{"formula": "Hf3S5Se5Ti2", "sg": "Cm", "xc": "r2SCAN+D3(BJ)", "heat of formation [eV per atom]": -1.59}
{"formula": "NbO5V", "sg": "Pmn21", "xc": "r2SCAN meta-GGA", "heat of formation [eV per atom]": -2.65}
{"formula": "BiSb5Se6Te3", "sg": "Cm", "case": "nanosheet, 1L", "xc": "r2SCAN+D3(BJ)", "heat of formation [eV per atom]": -0.16}
{"formula": "BaP2Sb", "sg": "C2/m", "xc": "GGA-PBEsol", "heat of formation [eV per atom]": -0.61}
{"formula": "Al5Co2", "sg": "P63/mmc", "xc": "GGA-PBEsol", "heat of formation [eV per atom]": -0.47, "experiment": "formation enthalpy -294 kJ/mol (ε)"}
{"formula": "La2SbTe3", "sg": "P4/nmm", "xc": "HSE06 hybrid DFT", "remark": "doubtful: it includes the strain energy of another functional's geometry", "heat of formation [eV per atom]": -1.54}
{"formula": "HfIn2", "sg": "Cmmm", "xc": "GGA-PBEsol", "heat of formation [eV per atom]": -0.20}
{"formula": "AgBaTe3V", "sg": "P21/m", "xc": "HSE06 hybrid DFT", "remark": "doubtful: it includes the strain energy of another functional's geometry", "heat of formation [eV per atom]": -1.03}
{"formula": "CaFAt", "sg": "P4/nmm", "xc": "rVV10", "heat of formation [eV per atom]": -2.85}
{"formula": "sudovikovite (PtSe2)", "xc": "DFT-LDA", "heat of formation [eV per atom]": -0.42}
{"formula": "Au3Ag6In2", "sg": "C2/m", "xc": "r2SCAN meta-GGA", "heat of formation [eV per atom]": -0.11}
{"formula": "ZnSnAsSb", "sg": "I212121", "xc": "vdW-DF2", "heat of formation [eV per atom]": -0.13}
{"formula": "In2NbNi12V", "sg": "I4/mmm", "xc": "mBEEF", "remark": "doubtful: it includes the strain energy of another functional's geometry", "heat of formation [eV per atom]": -0.19}
{"formula": "Cd2Mg2Se3Te", "sg": "R3m", "xc": "r2SCAN meta-GGA", "heat of formation [eV per atom]": -1.03}
{"formula": "As4Co3P4Rh", "sg": "P1", "xc": "r2SCAN meta-GGA", "heat of formation [eV per atom]": -0.48}
{"formula": "O4SbV", "sg": "P21/c", "xc": "r2SCAN meta-GGA", "remark": "not the ground state", "heat of formation [eV per atom]": -2.07}
{"formula": "Au2Hf2In", "sg": "P42/mnm", "xc": "GGA-PBEsol", "heat of formation [eV per atom]": -0.51}
{"formula": "Ir4Mn", "sg": "I4/m", "xc": "DFT-LDA", "remark": "not the ground state; doubtful: it includes the strain energy of another functional's geometry", "heat of formation [eV per atom]": -0.02}
{"formula": "GaInSb2", "sg": "Pmc21", "xc": "GGA-PBEsol", "heat of formation [eV per atom]": -0.07}
{"formula": "Ga5P2As2Sb", "sg": "Cm", "xc": "PET-OMAD-S (machine-learned potential)", "heat of formation [eV per atom]": -0.29}
{"formula": "AsNaPb2RbSb", "sg": "Cm", "xc": "GGA-PBEsol", "heat of formation [eV per atom]": -0.24}
{"formula": "CdGeHgP4Si", "sg": "I-4", "xc": "BEEF-vdW", "heat of formation [eV per atom]": -0.05}
{"formula": "Hf2SnGeO8", "sg": "I-4m2", "xc": "r2SCAN meta-GGA", "heat of formation [eV per atom]": -2.74}
{"formula": "Ba2Ga2Pd", "sg": "C2/m", "xc": "TM", "remark": "doubtful: it includes the strain energy of another functional's geometry", "heat of formation [eV per atom]": -0.46}
{"formula": "AsBaGeP", "sg": "I212121", "xc": "GGA-PBEsol", "heat of formation [eV per atom]": -0.57}
{"formula": "Pb2Sn2TeS3", "sg": "P4/mmm", "xc": "r2SCAN meta-GGA", "heat of formation [eV per atom]": -0.41}
{"formula": "TiRu2NiAlSi", "sg": "I4mm", "xc": "LAK", "remark": "doubtful: it includes the strain energy of another functional's geometry", "heat of formation [eV per atom]": -0.66}
{"formula": "InLaPdPt", "sg": "P63mc", "xc": "r2SCAN meta-GGA", "heat of formation [eV per atom]": -0.96}
{"formula": "Al6As3P2Sb", "sg": "Pmm2", "xc": "PBEsol+D3(BJ)", "remark": "doubtful: it includes the strain energy of another functional's geometry", "heat of formation [eV per atom]": -0.33}
{"formula": "Pb6S2Se3Te", "sg": "C2", "xc": "PET-MAD-S 1.6 (machine-learned potential)", "heat of formation [eV per atom]": -0.65}
{"formula": "AsCTi2", "sg": "R-3m", "xc": "GGA-PBEsol", "heat of formation [eV per atom]": -0.89}
{"formula": "FeNV3", "sg": "Cmcm", "xc": "r2SCAN meta-GGA", "heat of formation [eV per atom]": -0.55}